Computed values

Task: estimate the HSE06 result for Ge at the N position (site 3 of 3) in Y2C3N6 (space group C2/m) (1 of 18 replaced).
Answer: cell parameter a 14.35 Å, lattice parameter b 3.950 Å, c lattice constant 5.256 Å, avg. dopant–NN distance 1.755 Å and relative change in volume per atom 5.598 %

Q: What does r2SCAN give for Sn2GeSi2 (space group Imm2)?
A: The cell parameter a is 4.183 Å, the lattice parameter b is 4.203 Å and the c lattice constant is 29.80 Å.

Q: What does HSE06 give for La2Se3 (space group R-3c)?
A: The cell parameter a is 7.620 Å and the c lattice constant is 19.94 Å.

Task: estimate the HSE06 result for AlSiCN (space group P3m1).
Answer: cell parameter a 3.088 Å, c lattice constant 5.012 Å, mass density 3.254 g/cm³, mean nearest-neighbour distance 1.843 Å and shortest interatomic distance d_min 1.804 Å

Task: estimate the HSE06 result for Bi2Au2NaK3 (space group Pm).
Answer: cell parameter a 6.370 Å, lattice parameter b 6.494 Å, c lattice constant 6.815 Å and angle β between the conventional lattice vectors a and c 105.9 °

Q: What does r2SCAN give for Si at the As position in a sheet of GeAsSe (1 of 12 replaced)?
A: The cell parameter a is 3.813 Å, the lattice parameter b is 6.971 Å, the separation of the outermost nuclei along the surface normal is 3.497 Å, the avg. dopant–NN distance (3 neighbors) is 2.435 Å and the relative change in area per atom is -0.410 %.

Task: estimate the r2SCAN result for Pt at the Ga position in GaTi2C MAX phase (space group P63/mmc) (1 of 8 replaced).
Answer: cell parameter a 3.062 Å, c lattice constant 13.35 Å, avg. dopant–NN distance (12 neighbors) 2.926 Å and relative change in volume per atom -0.457 %

Task: estimate the r2SCAN result for BiAuSr (space group F-43m).
Answer: cell parameter a 7.140 Å

Task: estimate the r2SCAN result for stannite Cu2ZnGeS4 (space group I-42m).
Answer: cell parameter a 5.282 Å and c lattice constant 10.62 Å
When it is measured, a = 5.342, c = 10.513 Å (stannite, 300 K).

Task: estimate the r2SCAN result for Ga substituting for Mn in CaMnF6 (space group Fm-3m) (1 in 4).
Answer: cell parameter a 8.146 Å and relative change in volume per atom 1.426 %

Task: estimate the r2SCAN result for Br at the S position in BiPdS (space group P213) (1 of 8 replaced).
Answer: cell parameter a 6.392 Å, avg. dopant–NN distance (4 neighbors) 2.759 Å and relative change in volume per atom 2.135 %

Q: What does PBEsol give for Au2TbSi2 (space group I4/mmm)?
A: The cell parameter a is 4.239 Å, the c lattice constant is 10.07 Å, the mass density is 11.18 g/cm³, the mean nearest-neighbour distance is 2.566 Å and the shortest interatomic distance d_min is 2.284 Å.
Measurements on it find a = 4.23, c = 10.16 Å (ThCr2Si2 type, X-ray powder diffraction).